Simulation summary

[r2SCAN] Mg5AgZn2 (No. 69), copper atom occupying a zinc lattice site, 1 of 8 replaced: substitution energy = -0.01 eV
[r2SCAN+D3(BJ)] Pt2S3 (R-3m), neutral S vacancy (site 1 of 3), 30-atom cell: mean outward shift of the defect site's first shell of neighbours = -0.002 Å, largest shift of a host atom = 0.068 Å
[r2SCAN] monoclinic aluminum niobate, indium atom occupying a niobium lattice site, 1 of 6 replaced: net spin moment of the cell = 2 μB, largest spin moment on one atom = 0.901 μB
[HSE06] Au8Ag (No. 139) (remark: doubtful: it includes the strain energy of another functional's geometry): formation energy = -0.02 eV per atom
[r2SCAN+D3(BJ)] Cd4GeSe6 (Cc), In substituting for Cd (site 2 of 4), 1 in 16 (remark: doubtful: it includes the strain energy of another functional's geometry): substitution energy = 0.74 eV
[HSEsol+SOC] MoPt2 (Immm), (100) surface, 9.6 Å film (remark: doubtful: it includes the strain energy of another functional's geometry): surface energy = 2.74 J/m²
[MACE-MPA-0 (machine-learned potential)] (001) IrIn2O6 surface (No. 136), film 9.8 angstroms in thickness: surface energy = 1.21 J/m²
[MACE-MPA-0 (machine-learned potential)] ordered Cd0.25Zn0.75Te (No. 115), antimony atom occupying a tellurium lattice site (next to 2 Cd and 2 Zn), 1 of 16 replaced: substitution energy = 1.15 eV